Calculated properties

InCuNd2S5 (100) [Pnma, No. 62]
functional: DFT-r2SCAN
remark: may be polar
γ_surf: 0.86 J m-2

Ge3Sb2O9 [P63/m], (0001) surface
functional: DFT-r2SCAN
γ_surf: 0.22 J m-2

Zr2InAsTe2 (0001) [P-3m1, No. 164]
functional: r2SCAN+rVV10
γ_surf: 0.31 J m-2

Cu3Co4Hf4Mg3Sb7 (11-20) [R3, No. 146], no spin
functional: DFT-r2SCAN
remark: may be polar
γ_surf: 1.48 J m-2

AlGa2Hf (0001) [P-3m1, No. 164]
functional: DFT-r2SCAN
γ_surf: 0.73 J m-2

Ga3Mg2Ag2NaS8 (021) [P2, No. 3]
functional: DFT-r2SCAN
γ_surf: 0.54 J m-2

Ba3Ni2Ge2S3 [I4/mmm], (001) surface, no spin
functional: r2SCAN+rVV10
γ_surf: 0.44 J m-2

Sr3La(CN2)2F5 [Cm], (22-1) surface
functional: DFT-r2SCAN
γ_surf: 0.73 J m-2

hcp Fe (20-23)
functional: DFT-r2SCAN
remark: perhaps lowered by a distortion
γ_surf: 1.67 J m-2
measured: Fe (bcc, Im-3m): mean surface energy 2.1 J/m²

MgAg2GeS4 (211) [I-4, No. 82]
functional: DFT-r2SCAN
γ_surf: 0.50 J m-2

Ca7Cd4Sb4Te5 [R-3m], (0001) surface
functional: r2SCAN+rVV10
γ_surf: 0.59 J m-2

Fe3Co8Si5 [Pm-3m], (211) surface
functional: DFT-r2SCAN
γ_surf: 2.41 J m-2

BaNiCu4 [P-6m2], (10-10) surface, no spin
functional: DFT-r2SCAN
γ_surf: 0.98 J m-2

GaMn4B4 (010) [Immm, No. 71]
functional: DFT-r2SCAN
γ_surf: 1.25 J m-2

GaMnN2 (111) [I-42d, No. 122]
functional: DFT-r2SCAN
γ_surf: 1.51 J m-2

W4VMnSe12 (11-25) [P-6, No. 174]
functional: r2SCAN+rVV10
remark: may be polar
γ_surf: 0.90 J m-2

SnZn7Mg6Te7Se7 (01-15) [R3, No. 146]
functional: DFT-r2SCAN
γ_surf: 0.45 J m-2

Mg2InVN4 [I-42m], (213) surface
functional: r2SCAN+rVV10
remark: may be polar
γ_surf: 2.37 J m-2

IrBiSe (211) [P2_13, No. 198]
functional: DFT-r2SCAN
remark: may be polar
γ_surf: 1.16 J m-2

Sn2HfY2Pb6Te13 (01-3) [P-1, No. 2]
functional: r2SCAN+rVV10
γ_surf: 0.35 J m-2

Cs13NaMgGe16 [P21/c], (11-1) surface
functional: DFT-r2SCAN
remark: may be polar
γ_surf: 0.25 J m-2

GeSClF (021) [Pna2_1, No. 33]
functional: DFT-r2SCAN
γ_surf: 0.03 J m-2

Mg2WMoN4 [P-6m2], (10-13) surface
functional: DFT-r2SCAN
remark: may be polar
γ_surf: 2.85 J m-2

ordered Hf1.5Ti0.5Po (001) [P4mm, No. 99]
functional: r2SCAN+D4
γ_surf: 0.15 J m-2